Computed values

Calculations on As8Hf3Sc5 (R-3m, no. 166) with PBEsol yield a formation energy of -1.29 eV per atom.